Computed values

Task: estimate the DFT (LDA) result for ordered Ge0.5Si0.5O2 (Cmmm, no. 65).
Answer: electron band mass 0.35 m_0

Task: estimate the DFT-PBE result for tetragonal zircon bismuth vanadate (I41/amd, no. 141) (biaxially strained by +2.4% in the (001) plane).
Answer: lattice parameter along the a axis 7.571 angstrom, lattice constant c 6.388 angstrom, calculated density 5.875 g/cm3, mean nearest-neighbour (NN) spacing 1.860 angstrom, shortest bond length from Bi to its first coordination sphere 2.491 angstrom and longest Bi–X distance (X = first-shell neighbor) 2.495 angstrom
Experiment gives unstrained BiVO4 (dreyerite, I41/amd) a density of 6.25 g/cm³ (X-ray). Experiment gives unstrained BiVO4 (zircon, I41/amd) a = 7.3, c = 6.457 Å.